DFT results

HSE06 predicts that Si_Zr–Y_Zr in monoclinic zirconium dioxide (charge 0, spin 1/2, about C1 symmetry, nucleus: Zr with 7 O at 2.05 to 2.31 Å, 2.12 Å from the atom with the most spin) (remark: a lower, rearranged state exists; the isotropic part is numerically unsure by about 3 MHz; the isotropic part lacks core polarization) has an A(⁹¹Zr) principal value (smallest in magnitude) of 20.9 MHz, a ⁹¹Zr hyperfine interaction tensor eigenvalue of second-largest magnitude of 23.4 MHz and an A(⁹¹Zr) principal value (largest in magnitude) of 24.7 MHz.